Calculated properties

compound & space group & system & functional & remark & result \\
\hline
Li2MnN2 & P-3m1 & -1.5% uniaxial strain along [1-100] & r²SCAN & - & lowest optical phonon frequency at Γ (imaginary shown as negative) 325.0 cm^-1 \\
SnMgLa$_2$O$_6$ & P4/mmm & - & PBEsol & - & ΔH$_f$ -2.77 eV atom⁻¹ \\
double perovskite WCuSr$_2$O$_6$ & - & uniaxial [100] strain of +3% & PBE & doubtful & magnetic moment 0.10 μ_B/atom \\
MgZnO2 & Pmn21 & - & PBE & - & hole effective mass (harmonic mean over directions) 0.853 m₀ \\
NbTe$_2$ & - & two-dimensional crystal & revPBE & - & lowest optical phonon frequency at Γ (imaginary shown as negative) 100.1 cm^-1 \\
MgHgS$_2$ & P3m1 & +2% axial strain along [0001] at fixed cross-section & GW (G0W0@PBE) & - & computed band gap 1.34 eV \\
GaLi$_3$ & Fm$\bar{3}$m & - & LDA & - & bulk elastic modulus 32 GPa \\
Mo$_2$HfN$_3$ & P$\bar{6}$m2 & - & PBE & - & ΔH$_f$ -0.68 eV atom⁻¹ \\